Computed values

Compound  Symmetry  Case  Method  Remark  Result  experiment
(10-10)-oriented HfTiC<sub>2</sub> surface  R-3m  5.5-Å-thick slab  PET-MAD-S 1.6 (machine-learned potential)  -  surface energy 4.13 J/m2  -
rutile TiO2  P42/mnm  (001) surface, 7.4 Å film  PBEsol  -  electron affinity 4.12 eV  TiO2 (rutile, P42/mnm): electron affinity 4 eV (single crystal, vacuum-reduced n-type, derived using Au work function 4.9 eV, Au Schottky barrier height)
Ba2ZrRuO6  P4/mmm  Sr substituting for Ba, 1 in 8  r²SCAN+rVV10  doubtful: it includes the strain energy of another functional's geometry  substitution energy 0.20 eV  -
HfWC  -  (11-20) film, ca. 8 Å thick, outermost hafnium exchanged for tantalum  r2SCAN  -  density of states within about 0.2 eV of the Fermi level 0.507 states/eV per atom  -